Relaxed structures from a DFT study of the reaction BCl3 → BCl2* + Cl* (dissociative adsorption) on bare β-Si3N4(0001)

They can include metastable forms, forms that only their symmetry keeps from distorting, and reference structures, such as a clean host or a free molecule. Many lattices were held, and may come from another functional. Learned potentials proposed many of the starting structures, and made any amorphous part.

A slab (1 B, 3 Cl, 18 H, 60 N and 45 Si atoms), relaxed in r2SCAN+rVV10 with the first 60 atoms held:
127
Lattice="13.1581 0 0 -6.5791 11.3953 0 0 0 22.5" pbc="T T F"
H 10.907 0.976 6
H 6.859 1.361 6
H 1.971 1.461 6
H 4.328 4.775 6
H 0.28 5.159 6
H 8.55 5.26 6
H -2.251 8.573 6
H 6.859 8.958 6
H 1.971 9.058 6
H 4.546 1.866 6.36
H -0.657 2.727 6.36
H 9.269 3.005 6.359
H -2.033 5.664 6.36
H 5.922 6.525 6.36
H 2.689 6.803 6.359
H 4.546 9.463 6.36
H -0.657 10.323 6.36
H -3.89 10.602 6.359
N 8.772 0 7.197
Si 10.487 0.212 7.197
Si 7.731 1.379 7.197
Si 1.52 2.207 7.197
N -0.203 2.392 7.197
N 4.609 2.426 7.197
N 8.752 2.779 7.197
N 2.193 3.798 7.197
Si 3.908 4.011 7.197
Si 1.152 5.177 7.197
Si 8.099 6.006 7.197
N -1.97 6.225 7.197
N 6.376 6.191 7.197
N 2.173 6.577 7.197
N -4.386 7.597 7.197
Si -2.672 7.809 7.197
Si 7.731 8.975 7.197
Si 1.52 9.804 7.197
N -0.203 9.989 7.197
N 4.609 10.023 7.197
N -4.406 10.375 7.197
N 4.386 0 8.649
N 10.985 1.02 8.649
N 1.97 1.372 8.649
N 6.783 1.406 8.649
Si 5.059 1.591 8.649
Si -1.152 2.42 8.649
Si 9.251 3.586 8.649
N -2.193 3.799 8.649
N 4.406 4.818 8.649
N 0.203 5.205 8.649
N 8.549 5.171 8.649
Si -1.52 5.389 8.649
Si 5.427 6.218 8.649
Si 2.672 7.384 8.649
N 4.386 7.597 8.649
N -2.173 8.617 8.649
N 1.97 8.969 8.649
N 6.782 9.003 8.649
Si 5.059 9.188 8.649
Si -1.152 10.017 8.649
Si -3.908 11.183 8.649
N 8.772 0 10.117
Si 10.5 0.186 10.069
Si 7.747 1.403 10.069
Si 1.49 2.21 10.067
N -0.232 2.349 10.112
N 4.661 2.423 10.112
N 8.746 2.811 10.11
N 2.193 3.798 10.101
Si 3.92 3.983 10.067
Si 1.169 5.201 10.067
Si 8.07 6.005 10.087
N -1.927 6.215 10.111
N 6.346 6.159 10.111
N 2.15 6.624 10.112
N -4.386 7.597 10.149
Si -2.655 7.785 10.087
Si 7.744 9.001 10.087
Si 1.49 9.806 10.07
N -0.228 9.967 10.11
N 4.641 10.013 10.11
N -4.418 10.416 10.111
N 10.901 1.024 11.546
N 6.821 1.331 11.546
N 2.038 1.452 11.533
N 4.302 4.835 11.533
N 0.239 5.106 11.534
N 8.602 5.206 11.548
N -2.231 8.645 11.549
N 6.786 8.938 11.548
N 2.017 9.04 11.547
N 4.393 0.015 11.586
Si 5.087 1.591 11.635
Si -1.165 2.397 11.635
Si 9.266 3.594 11.627
N -2.183 3.786 11.586
Si -1.496 5.37 11.625
Si 5.397 6.207 11.624
Si 2.657 7.407 11.636
N 4.369 7.594 11.586
Si 5.058 9.171 11.627
Si -1.166 10.025 11.628
Si -3.902 11.213 11.624
Si 7.961 1.468 12.789
Si 1.338 2.351 12.786
Si 3.872 3.78 12.785
Si 1.369 5.261 12.785
Si 1.328 9.959 12.79
Si 3.87 11.364 12.789
Si 7.898 6.005 12.86
Si -2.572 7.636 12.861
Si 7.829 9.148 12.861
N -0.242 2.358 13.042
N 4.658 2.409 13.042
N 8.774 2.823 13.047
N 6.309 6.122 13.018
N -1.88 6.201 13.019
N 2.162 6.627 13.042
N -0.252 9.984 13.047
N 4.637 9.982 13.046
N -4.432 10.465 13.017
N -4.386 7.596 13.168
N 8.772 0 13.259
N 2.193 3.797 13.256
B 8.77 7.596 14.673
Cl 8.606 5.768 15.115
Cl -2.726 8.37 15.116
Cl 7.263 8.652 15.107

A slab (1 B, 3 Cl, 18 H, 60 N and 45 Si atoms), relaxed in r2SCAN+rVV10 with the first 60 atoms held:
127
Lattice="13.1581 0 0 -6.5791 11.3953 0 0 0 22.5" pbc="T T F"
H 10.907 0.976 6
H 6.859 1.361 6
H 1.971 1.461 6
H 4.328 4.775 6
H 0.28 5.159 6
H 8.55 5.26 6
H -2.251 8.573 6
H 6.859 8.958 6
H 1.971 9.058 6
H 4.546 1.866 6.36
H -0.657 2.727 6.36
H 9.269 3.005 6.359
H -2.033 5.664 6.36
H 5.922 6.525 6.36
H 2.689 6.803 6.359
H 4.546 9.463 6.36
H -0.657 10.323 6.36
H -3.89 10.602 6.359
N 8.772 0 7.197
Si 10.487 0.212 7.197
Si 7.731 1.379 7.197
Si 1.52 2.207 7.197
N -0.203 2.392 7.197
N 4.609 2.426 7.197
N 8.752 2.779 7.197
N 2.193 3.798 7.197
Si 3.908 4.011 7.197
Si 1.152 5.177 7.197
Si 8.099 6.006 7.197
N -1.97 6.225 7.197
N 6.376 6.191 7.197
N 2.173 6.577 7.197
N -4.386 7.597 7.197
Si -2.672 7.809 7.197
Si 7.731 8.975 7.197
Si 1.52 9.804 7.197
N -0.203 9.989 7.197
N 4.609 10.023 7.197
N -4.406 10.375 7.197
N 4.386 0 8.649
N 10.985 1.02 8.649
N 1.97 1.372 8.649
N 6.783 1.406 8.649
Si 5.059 1.591 8.649
Si -1.152 2.42 8.649
Si 9.251 3.586 8.649
N -2.193 3.799 8.649
N 4.406 4.818 8.649
N 0.203 5.205 8.649
N 8.549 5.171 8.649
Si -1.52 5.389 8.649
Si 5.427 6.218 8.649
Si 2.672 7.384 8.649
N 4.386 7.597 8.649
N -2.173 8.617 8.649
N 1.97 8.969 8.649
N 6.782 9.003 8.649
Si 5.059 9.188 8.649
Si -1.152 10.017 8.649
Si -3.908 11.183 8.649
N 8.778 0.009 10.117
Si 10.503 0.211 10.112
Si 7.746 1.405 10.068
Si 1.492 2.204 10.073
N -0.23 2.357 10.105
N 4.648 2.416 10.109
N 8.745 2.815 10.109
N 2.191 3.8 10.118
Si 3.919 3.98 10.069
Si 1.166 5.204 10.072
Si 8.069 6.007 10.069
N -1.926 6.216 10.11
N 6.344 6.162 10.113
N 2.165 6.619 10.113
N 8.765 7.596 10.115
Si -2.662 7.781 10.069
Si 7.749 9.008 10.091
Si 1.496 9.812 10.071
N -0.227 9.95 10.111
N 4.639 10.021 10.113
N -4.422 10.419 10.111
N 6.801 1.325 11.525
N 2.047 1.436 11.534
N 4.327 4.825 11.538
N 0.241 5.144 11.544
N 8.6 5.233 11.536
N -2.267 8.627 11.533
N 2.043 9.042 11.543
Si 5.087 9.147 11.541
N 10.967 0.993 11.602
Si 5.075 1.566 11.625
Si -1.154 2.422 11.63
Si 9.251 3.609 11.629
N -2.193 3.798 11.581
Si -1.497 5.38 11.637
Si 5.415 6.185 11.633
Si 2.654 7.406 11.635
N 4.386 7.59 11.625
N 6.801 8.946 11.562
Si -1.179 9.991 11.632
Si -3.906 11.188 11.643
N -2.192 11.385 11.585
Si 7.928 1.455 12.778
Si 1.386 2.367 12.782
Si 3.904 3.77 12.795
Si 1.387 5.255 12.79
Si 7.922 6.16 12.781
Si -2.727 7.57 12.775
Si 1.314 9.965 12.769
Si 7.859 9.085 12.923
N 4.661 2.384 13.038
N -0.187 2.493 12.996
N 8.756 2.804 13.017
N 6.338 6.14 13.033
N -1.945 6.197 13.034
N 2.184 6.622 13.043
N -0.262 9.935 13.036
N 4.605 10.013 12.996
N -4.436 10.437 13.032
Si 10.48 0.217 13.055
N 8.767 7.597 13.24
N 2.158 11.389 13.206
N 2.235 3.81 13.264
B 4.769 9.368 14.219
Cl 11.077 1.012 14.821
Cl 6.47 8.851 14.751
Cl 3.566 8.986 15.407
